formula; symmetry; case; method; remark; formation energy [eV]
Ga2In4PdLa; P4/mmm, tetragonal; neutral H at an interstitial site (H_i), 32-atom cell, chemical potentials of the pure elements; DFT-r2SCAN; doubtful: a label or description may not fit the structure that was computed; 0.68
RhNi4CuAl6; Amm2; neutral H interstitial, 24-atom cell, from the pure elements; r²SCAN+rVV10; -; 0.80
K2Ag2TiSe4; C222; neutral Se-on-Ag antisite (site 2 of 2), 36-atom cell, from the pure elements; r²SCAN+rVV10; doubtful: it includes the strain energy of another functional's geometry; 1.90
SnY2C; R-3m, rhombohedral; neutral H at an interstitial site (H_i), 28-atom cell, chemical potentials of the pure elements; DFT (LDA); doubtful: it includes the strain energy of another functional's geometry; -0.75
IrNi3CuAl5; P4mm; neutral Ni vacancy (next to 8 Al), 40-atom cell, from the pure elements; r²SCAN+rVV10; -; 1.24
NbBaAs; P4/nmm, tetragonal; neutral O at an interstitial site (O_i), 24-atom cell, chemical potentials of the pure elements; DFT-PBEsol; -; -4.01
La2Sc2In2O; I4/mmm; neutral H interstitial, 35-atom cell, from the pure elements; DFT (LDA); doubtful: it includes the strain energy of another functional's geometry; -0.96
Mo2Rh3Co3; P-6m2; neutral Mo vacancy (site 2 of 2), 24-atom cell, from the pure elements; DFT-r2SCAN; -; 2.09
Ba4SrTe5; R-3m; neutral F interstitial, 30-atom cell, from the pure elements; r²SCAN+SOC; doubtful: it includes the strain energy of another functional's geometry; -3.09
CoFe4Ge2; R-3m, rhombohedral; neutral Ge antisite on the Fe site (Ge_Fe) (next to 1 Co, 9 Fe and 4 Ge), 28-atom cell, chemical potentials of the pure elements; DFT-HSE06; doubtful: it includes the strain energy of another functional's geometry; 1.62
Au5Ba2As3; P-4m2, tetragonal; neutral vacant Au site (Va_Au) (site 4 of 4), 30-atom cell, chemical potentials of the pure elements; DFT-r2SCAN; -; 0.52
WMn3O6; R-3, rhombohedral; neutral native Mn interstitial (Mn_i), 40-atom cell, chemical potentials of the pure elements; DFT-r2SCAN; not the ground state; 2.35
GaBP2; Pm; neutral Ga-on-B antisite (site 1 of 3), 24-atom cell, from the pure elements; PBEsol+D3(BJ); doubtful: it includes the strain energy of another functional's geometry; -0.67
AuYBa2O6; Fm-3m, cubic; neutral vacant O site (Va_O), 40-atom cell, chemical potentials of the pure elements; DFT-PBEsol; -; 1.71
NiIr2; Pnma, orthorhombic; neutral vacant Ni site (Va_Ni), 24-site supercell, μ_Ir at the Ir-rich limit; DFT-r2SCAN; -; 1.81
In3Sc2YN6; P4mm, tetragonal; neutral In antisite on the Y site (In_Y), 48-atom cell, chemical potentials of the pure elements; DFT (LDA); doubtful: it includes the strain energy of another functional's geometry; 4.20
Bi2Pb2S3Po2; P-3m1, trigonal; neutral He at an interstitial site (He_i), 36-atom cell, chemical potentials of the pure elements; DFT-HSE06; doubtful: it includes the strain energy of another functional's geometry; 0.41
SnLaMg; I4/mmm, tetragonal; neutral O at an interstitial site (O_i), 30-atom cell, chemical potentials of the pure elements; DFT-r2SCAN; -; -5.03
NbZr4HfN6; P3m1, trigonal; neutral vacant N site (Va_N) (site 1 of 6), 36-atom cell, chemical potentials of the pure elements; DFT-PBEsol; -; 3.44
Au2PtY; I-4m2, tetragonal; neutral Pt antisite on the Au site (Pt_Au) (site 1 of 2), 36-atom cell, chemical potentials of the pure elements; DFT-PBEsol; -; -0.51
AlIn5; Cmmm, orthorhombic; neutral H at an interstitial site (H_i), 36-site supercell, μ_In at the In-rich limit; rev-vdW-DF2; doubtful: it includes the strain energy of another functional's geometry; 0.69
PtSc3C; Imma, orthorhombic; neutral vacant Sc site (Va_Sc) (15-fold site), 30-atom cell, chemical potentials of the pure elements; MACE-MPA-0 (machine-learned potential); -; 3.43
CaZnSi2N4; I-4; neutral Si vacancy (site 1 of 2), 40-atom cell, from the pure elements; BLYP+D3; doubtful: it includes the strain energy of another functional's geometry; 9.29
Cu4Pd5; I4/mmm, tetragonal; neutral O at an interstitial site (O_i), 27-site supercell, μ_Cu at the Cu-rich limit; r²SCAN+D3(BJ)-ATM; doubtful; 0.07
YSr4Se5; I4/m, tetragonal; neutral vacant Se site (Va_Se) (next to 4 Sr and 2 Y), 30-atom cell, chemical potentials of the pure elements; DFT (LDA); doubtful: it includes the strain energy of another functional's geometry; 4.65
InBPAs; Pmm2, orthorhombic; neutral In antisite on the P site (In_P), 32-atom cell, chemical potentials of the pure elements; DFT-HSE06; doubtful: it includes the strain energy of another functional's geometry; 1.42
Sc3Pd12Sn; P4/mmm; neutral Pd vacancy (site 2 of 5), 32-atom cell, from the pure elements; r²SCAN+D3(BJ)-ATM; -; 1.21
Zn2YBaGe2; P63/mmc, hexagonal; neutral Ba antisite on the Y site (Ba_Y), 36-atom cell, chemical potentials of the pure elements; r²SCAN+SOC; doubtful: it includes the strain energy of another functional's geometry; 1.26
Au4InSi; P-1; neutral Au vacancy (site 4 of 4), 36-atom cell, from the pure elements; DFT-PBEsol; -; 0.52
ordered Hf0.75Zr0.25O2; P-42m, tetragonal; neutral Zr antisite on the Hf site (Zr_Hf) (site 1 of 2), 24-atom cell, chemical potentials of the pure elements; DFT-PBEsol; -; 0.07
Zr5HfN6; P-6m2, hexagonal; neutral vacant Zr site (Va_Zr) (site 3 of 3), 48-atom cell, chemical potentials of the pure elements; r²SCAN+D3(BJ)-ATM; doubtful; 4.49
ZrNi2Zn3; P6/mmm; neutral Zr vacancy, 36-atom cell, from the pure elements; MS-B86bl; doubtful: it includes the strain energy of another functional's geometry; 4.46